Computed values

According to r²SCAN, zinc monoxide (ZnO) [P4₂/mnm] has a formation energy of -1.60 eV per atom. Experimentally, ZnO (P63mc) has a formation enthalpy of -348 kJ/mol (298 K).
At the r²SCAN level, YPaOs(301) [Pnma] shows a surface energy of 1.52 J/m².
According to r²SCAN, Mn₂Ir₅AlB₂ [P4/mbm] has a net magnetic moment of 0.00 μB per atom.
According to r2SCAN+U, Ag₇Mg₇Fe₃AlO₃F₂₇ [P3] has a magnetisation with spins free to turn of 0.00 T and a lead of the lowest order, collinear or not, over parallel spins of 241 meV per magnetic atom.
At the r2SCAN+rVV10 level, WRh₃As₅ [Pnma] shows a computed band gap of 0.00 eV.
According to r2SCAN+U, Ti₂RuIr₂SiO₁₂ [Cmmm] has a computed band gap of 0.00 eV.
At the a photovoltaic cell's simulation (drift-diffusion, with HSE06's gap and AMSET on r2SCAN's bands) level, chalcopyrite cadmium silicon diarsenide (light: sun, lifetime: 1, gap: HSE06, bands: semilocal) shows a cell efficiency in sunlight of 18.5 %, an open-circuit voltage in sunlight of 0.84 V, a short-circuit current per watt in sunlight of 277 mA/W and a fill factor in sunlight of 79 %.
At the r2SCAN+DMFT at 600 K with a fixed double counting level, Y₆CrTe₂ [P6̄2m] (double counting: fixed, bands: r2scan, kelvin: 600) shows a magnetic ions' share of the states at the poorer edge of the gap by DMFT, taken as 0 if there is no gap or a wide band sets it of 0.00 %.
At the r2SCAN+rVV10 level, BiSnF₅ [Pbca] shows a volume of 15.2 Å³ per atom.
According to r²SCAN, Sc₃RhB₂ [Pmmm] has a largest atomic moment of 0.28 μB, a magnetisation of 0.00 T, a size of the spin polarisation at Fermi level of 0.00 % and a lead of parallel spins over the best other order of -7 meV per magnetic atom.
At the r2SCAN+U+rVV10 level, Ti₂SnO₄ [P2₁/c] shows a density of 5.54 g/cm³ and an energy above competing phases of 284 meV/atom.
At the r²SCAN level, AgTiVO5 [P21/m] shows a volume of 12.5 Å³ per atom.
At the r²SCAN level, Na3Os5Pb2 [P-3m1] shows a volume of 21.6 Å³ per atom.
According to r²SCAN, full-Heusler Co₂FeAl(110) has a work function of 4.77 eV.
At the r²SCAN level, V8WGe [R-3m] shows a shear modulus of 64 GPa and a Young's modulus of 169 GPa.
At the r2SCAN+rVV10 level, CuAu₂TiSe₄ [P2₁/m] shows a volume of 22.0 Å³ per atom.